First-principles data

At the r²SCAN level, the (112) surface of WNi6Al in P4/mmm (no spin) shows a work function of 5.1 eV.
According to phonons at Γ and the response to a field (r²SCAN+rVV10), delafossite CuGaO2 in R-3m has a static permittivity, as AMSET was given it of 9.7 and a polar phonon's effective energy of 73 meV.
According to r²SCAN, with independent particles, the Mg-Au-Ga compound Mg2Au6Ga in P42/mnm has a film's extinction coefficient k at 365 nm of 2.47 and a film's refractive index n at 365 nm of 1.16.
According to r²SCAN, the Nb-Zn-Al compound NbZn2Al in P4/mmm has a net moment of 0.0 μB per atom.
At the Boltzmann equation in r²SCAN+rVV10 level, HgGa4As4S in I-4 (temperature: 300, grain: 20) shows a mean lattice thermal conductivity at 300 K by the Boltzmann equation in r2SCAN of 4.04 W/(m K), a lattice thermal conductivity in its worst direction at 300 K by the Boltzmann equation in r2SCAN of 3.91 W/(m K), a ratio of the best direction's lattice thermal conductivity to the worst's at 300 K by the Boltzmann equation in r2SCAN of 1.09, a mean width of the phonons, as a share of their frequency, at 300 K by the Boltzmann equation in r2SCAN of 1.67 %, a share of the lattice thermal conductivity that is tunnelling between modes at 300 K by the Boltzmann equation in r2SCAN of 3.39 % and a mean lattice thermal conductivity in r2SCAN with dispersion forces at 300 K in grains of 20 nm of 1.224 W/(m K).
At the r²SCAN level, Mg2ZnP2 (magnesium zinc phosphide) in P3m1 shows a density of 3.19 g/cm³, an energy above competing phases of 15 meV/atom and a cohesive energy of 2.97 eV/atom.
According to r²SCAN, the (0001) surface of Rb3NaRu2O8 in P-3m1 has a surface energy of 0.3 J/m².
According to r²SCAN, a (011)-oriented surface of Y2ReC2 (yttrium rhenium carbide) in Pnma has a work function of 2.3 eV.
At the r²SCAN+rVV10 level, AgCuHgSnS4 in I-4 shows a net moment of 0.0 μB per atom.
At the perturbation theory (r²SCAN) level, ZnBe2Te3 in Imm2 (temperature: 600, bands: hse06, carriers: holes, doping: 19) shows an electronic permittivity, as AMSET was given it of 7.2.
At the r²SCAN+rVV10 level, a (11-20)-oriented surface of MgHgTeSe in R3m shows an ionization potential of 5.4 eV.
At the strained cells' levels (r²SCAN, without spin-orbit coupling) level, rucklidgeite (PbBi2Te4) (temperature: 600, bands: hse06, carriers: holes, doping: 19) shows a holes' deformation potential of 3.5 eV.
According to Boltzmann equation in r²SCAN+U, Mg11Mn2O13 (magnesium manganese oxide) in Immm has a mean width of the phonons, as a share of their frequency, at 300 K by the Boltzmann equation in r2SCAN+U of 1.11 %.
At the Boltzmann equation in r²SCAN, with Na's mass set to 39.1 level, Na2ZrS3 (sodium zirconium sulfide) in C2/m (temperature: 300, mass of: Na, mass: 39.1) shows a mean lattice thermal conductivity at 300 K by the Boltzmann equation in r2SCAN, with one element's mass changed of 2.08 W/(m K), a lattice thermal conductivity in its best direction at 300 K by the Boltzmann equation in r2SCAN, with one element's mass changed of 2.53 W/(m K), a lattice thermal conductivity in its worst direction at 300 K by the Boltzmann equation in r2SCAN, with one element's mass changed of 1.57 W/(m K), a ratio of the best direction's lattice thermal conductivity to the worst's at 300 K by the Boltzmann equation in r2SCAN, with one element's mass changed of 1.61, a mean lattice thermal conductivity with one isotope of each element at 300 K by the Boltzmann equation in r2SCAN, with one element's mass changed of 2.08 W/(m K) and a mean width of the phonons, as a share of their frequency, at 300 K by the Boltzmann equation in r2SCAN, with one element's mass changed of 3.30 %.
At the r²SCAN level, a (112)-oriented surface of VCrC (vanadium chromium carbide) in P21212 shows a surface energy of 2.9 J/m².
According to r²SCAN+D4, HfTe5 in Cmcm has a density of 6.62 g/cm³, an energy above competing phases of -13 meV/atom and a states at Fermi level of 0.03 per eV per atom. Experimentally, it has a density of 6.806 g/cm³ (298 K, pycnometry).
At the an index that was given by hand level, NiWO4 in P2/c (gap: HSE06, wavelength: 193, period: 100, width: 30, height: 150) (remark: with an index that was given by hand) shows a wire-grid extinction ratio at 193 nm of 37.2 dB, a wire-grid transmittance at 193 nm of 23 %, a film's refractive index n at 193 nm of 2.56 and a film's extinction coefficient k at 193 nm of 1.24.
According to r²SCAN+U, with HSE06's ε∞, Ca2Ni(OH)6 in P21/c has a static permittivity of 12.
According to r²SCAN, Zr5Te4 (zirconium telluride) in I4/m has a bulk modulus of 72 GPa.
According to r²SCAN+rVV10, Tb3AlS6 in Cmc21 (remark: 4f moments left out) has a net moment of 0.0 μB per atom.
At the G₀W₀@r²SCAN level, Pd2BiTe (palladium bismuth telluride) in P-6m2 shows a lifetime of electrons at 2 eV by G0W0 of 8.3 fs, an inelastic mean free path of electrons at 2 eV by G0W0 of 5.7 nm, an inelastic mean free path of electrons at 5 eV by G0W0 of 2.2 nm, a lifetime of holes at 2 eV by G0W0 of 7.4 fs and an inelastic mean free path of holes at 2 eV by G0W0 of 2.1 nm.
At the r²SCAN level, Mg4MnB10 (magnesium manganese boride) in P6/mmm shows an energy of formation of -0.2 eV per atom.
According to r²SCAN+D4, with independent particles, As8Te3 in R-3m has a film's extinction coefficient k at 248 nm of 2.49 and a film's refractive index n at 248 nm of 1.24.
According to r²SCAN+rVV10, a (121)-oriented surface of Sr-Sn-Bi compound Sr2SnBi2 in Immm has a surface energy of 0.5 J/m².